Ga₇AlAs₈ in F4̄3m, Bi_Ga center, ordered-alloy cell, site 4a, As coordination number 4, mean interatomic distance to these As atoms 2.46 Å | r2SCAN meta-GGA | QTAIM charge of the Bi atom with the defect in the +2 charge state 0.60 e | QTAIM charge of the Bi atom with the defect in the +1 charge state 0.64 e | QTAIM charge of the Bi atom with the defect in the 0 charge state 0.68 e
substitutional Bi on the Mo site in freestanding 2H-MoSe₂ monolayer | HSE06 hybrid DFT (remark: such sites, shapes and spins missed their lab check) | q_Bader(Bi), charge state -1 1.16 e | total spin magnetization for charge state -2 1 μ_B